Crystal; Space group; Case; Functional; Average surface stress (f_xx + f_yy)/2 (positive in tension) [N/m]
minium (Pb3O4); -; (100)-oriented surface, Pb (out of PbO2) termination above 2 O (out of PbO2) and Pb; r²SCAN; 0.0
Sr3CaCu4O8; #47; (010)-oriented surface, a half-occupied layer of Cu4O4 termination above Sr3CaO4; r²SCAN; 2.4
KSn2Cl5; #140; (101)-oriented surface, a half-occupied layer of Cl termination above Cl and Sn; r²SCAN+rVV10; 0.1
MgNb2S4; Pnnm; (010) surface, ending in half a plane of Mg over 2 S; r²SCAN; 0.0
SrAu2Ge2; I4/mmm; (103) surface, ending in Au over Ge; r²SCAN; 1.0
FeCo2Al3; #123; (100)-oriented surface, a half-occupied layer of Al termination above FeCo2; r²SCAN; 1.8
BaCoN3; #12; (001)-oriented surface, N termination above N; r²SCAN; -0.1
NbCoB2; #62; (001)-oriented surface, B termination above Nb; r²SCAN; 1.9
Th3In5; Cmcm; (110) surface, ending in In over Th; r²SCAN; 0.5
HoMn2Ge2; #139; (103)-oriented surface, Mn termination above Ge; r²SCAN; 1.2
BaMg2Bi2; #164; (10-10)-oriented surface, a half-occupied layer of Ba termination above MgBi; r²SCAN+rVV10; -0.1
Bi6RuO12; #2; (01-1)-oriented surface, Bi termination above O and O; r²SCAN; 0.4
Ba2Zn; #139; (101)-oriented surface, a half-occupied layer of Zn termination above Ba; r²SCAN+rVV10; 0.2
WMo3; R-3m; (02-21) surface, ending in WMo3 over WMo3; r²SCAN; 3.2
Ga4GeSb2Te; #121; (101)-oriented surface, a half-occupied layer of Te termination above Ga; r²SCAN+rVV10; 0.5
GdZnIn; #194; (0001)-oriented surface, a half-occupied layer of Gd termination above ZnIn; r²SCAN; 0.0
AuV2S4; #44; (010)-oriented surface, a half-occupied layer of Au termination above 2 S; r²SCAN; 1.0
CoB; #62; (001)-oriented surface, CoB termination above CoB; r²SCAN; 4.2
Zn2SnSiAs4; I-42m; (101) surface, ending in half a plane of Sn over As; r²SCAN; 2.0
ScNiSi3; #65; (010)-oriented surface, 2 Si termination above Ni; r²SCAN; 4.3
Ca4Ir; #141; (110)-oriented surface, 2 Ca termination above Ir; r²SCAN; 0.3
Ba3Ge2N2; #11; (20-1)-oriented surface, Ba termination above Ba and BaGeN; r²SCAN+rVV10; 0.4
In4AsP3; #215; (100)-oriented surface, a half-occupied layer of P termination above 2 In; r²SCAN+rVV10; 1.1
Zr5Ni4Al; #83; (201)-oriented surface, 2 Ni termination above Zr; r²SCAN; 1.7